alpha-aluminum(III) oxide (R-3c), substitutional Sb impurity at the Al site (Sb_Al), charge -3, spin 1/2, about C1 symmetry, nucleus: O with 4 Al at 1.82 to 2.00 Å, 3.0 Å from the atom with the most spin; HSE06 (remark: this charge is never the stable one); ¹⁷O HFC principal value Aii (lowest in magnitude): -90.7 MHz; ¹⁷O A-tensor eigenvalue of intermediate magnitude: -90.7 MHz; ¹⁷O A-tensor eigenvalue of largest magnitude: -113 MHz; core spin-polarisation contribution to A_iso(¹⁷O): 4.22 MHz
amorphous indium gallium oxide with an atomic In:Ga ratio of 1:5, H atom (neighbours Ga at 1.72 Å (which has 4 O), Ga at 1.87 Å (4 O); nearest O at 2.62 and 2.62 Å) at an O vacancy holding one H (charge +1; as H on metal; the missing O was bonded to 3 Ga; nearest metals Ga at 1.9 Å, Ga at 2.1 Å, Ga at 2.3 Å, In at 3.0 Å and Ga at 3.4 Å); LAK on r²SCAN geometries (remark: such values missed their lab check, which had only other elements; a learned potential made the glass); NQCC C_Q for ²H: 0.063 MHz; electric field gradient asymmetry parameter: 0.20
9R elemental lithium, r²SCAN geometry; LAK; average carrier speed at the Fermi level: 9.46 ×10⁵ m/s
a free-standing (011) film of 8 cation layers cut from monoclinic (P21/c) Hf0.5Zr0.5O2, Hf and Zr in alternate planes, with 3 × (O replaced by NH) on each face per 38 Å² cell; r²SCAN+rVV10 (remark: not checked against measurements; sensitive to the arrangement of H); layer-resolved ECoN, cation layer 1 from the higher-E_vac surface: 5.3; layer-resolved ECoN, cation layer 2 from the higher-E_vac surface: 6.3; layer-resolved ECoN, cation layer 3 from the higher-E_vac surface: 6.7; layer-resolved ECoN, cation layer 4 from the higher-E_vac surface: 6.7; layer-resolved ECoN, cation layer 5 from the higher-E_vac surface: 6.7; layer-resolved ECoN, cation layer 6 from the higher-E_vac surface: 6.7
β-Si3N4(0001) with respective NH2 and NH surface densities of 6.0 and 6.0 nm⁻², reaction N-SiH3* + NH2 → N-SiH2* + NH3 (hydrogen abstraction by a radical; following N-H* + SiH3(NiPr2) → N-SiH3* + HNiPr2; the grafted Si is bonded to one NH of the surface), computational cell spanning 1.50 nm^2; r²SCAN+rVV10 (remark: not checked against measurements); ΔE‡ relative to the adsorbed reactants: 0.01 eV; energy of the activated complex with the isolated reactants taken as zero: -0.15 eV; reverse activation energy relative to the adsorbed products: 0.94 eV; overall activation energy (maximum energy increase from any state to any later state, including desorption): 0.22 eV
amorphous HfO2/amorphous SiO2 heterostructure, model's 11 O atoms bonded to two Hf and one Si in the amorphous SiO2 in a stack; PBEsol on HSE06 geometries (remark: atoms' shifts narrowly missed their lab check; one small model of the interface; includes this model's interface dipole); average initial-state O 1s core-level shift relative to the mean binding energy inside the amorphous HfO2: 0.24 eV; minimum initial-state O 1s core-level shift relative to the mean line inside the amorphous HfO2: 0.01 eV; maximum initial-state O 1s core-level shift relative to the mean line inside the amorphous HfO2: 0.67 eV
[Mn(OH)3(H2O)]⁻ dissolved in water, distorted tetrahedral, sextet; ωB97M-V/SMD//B3LYP-D4 with no outer waters; q_IAO(Mn): 1.38 e; IAO group charge averaged over the hydroxide ligands: -0.81 e; total IAO partial charge of the H₂O ligand: 0.06 e; highest IAO charge on any H atom: 0.427 e; atomic spin population of manganese: 4.75
gas-phase reaction Os(CO)4 → Os(CO)3 + CO; ωB97M-V//PBE0-D3(BJ) (remark: this method missed its lab check); bond-breaking enthalpy at 298 K: 188.5 kJ/mol; reaction Gibbs free energy at 298 K and 1 bar: 140 kJ/mol; reaction Gibbs free energy at 500 K and 1 bar: 105 kJ/mol; reaction Gibbs free energy at 700 K and 1 bar: 72 kJ/mol